{"compound": "orthorhombic Bi₂SeS₃", "space_group": "Cmc2₁, No. 36", "system": "(001)-oriented surface", "method": "r2SCAN+rVV10", "surface energy [J/m²]": 0.28}